Computed values

Yttrium at the zirconium position (Y_Zr) in ZrTe2 (P63mc, #186) (x_Y = 25%) was studied in rSCAN, where its mean density of states in a window of roughly ±0.4 eV centred on EF equals 0.323 states/eV per atom. HfTiCu (P4/mmm) was studied in r2SCAN+D3(BJ)-ATM, where its mean density of states in a window of roughly ±0.4 eV centred on EF equals 0.634 states/eV per atom. Neutral oxygen in an interstitial position (O_i) in Y3Zn4Ga4 (C2/m, #12) (simulation box of 33 atoms) was studied in LDA, where its mean density of states in a window of roughly ±0.4 eV centred on EF equals 0.263 states/eV per atom. Y6ZnSe5 (C2/m, #12) was studied in HSE12s, where its mean density of states in a window of roughly ±0.4 eV centred on EF equals 0.304 states/eV per atom.